According to r²SCAN ΔSCF on r²SCAN+rVV10 geometries, a C atom (in C4H12HfN2; bonded to 3 H and N; one of 4 alike) of the adsorbed product of the step O-H* + O-Hf(NMe2)3* → (O)2Hf(NMe2)2* + HNMe2 (earlier: Hf(NMe2)4 binds at O-H and loses NMe2 as HNMe2) on amorphous HfO2 with 6.7 OH per nm² (coverage 0.84 per nm²) (remark: its lab check passed, but had no case like this; one small patch, and a learned potential made the glass; the product may have lower forms) has a core-level C 1s binding energy (from the vacuum level of the adsorbate-free surface, calibrated to one measured line) of 289.62 eV.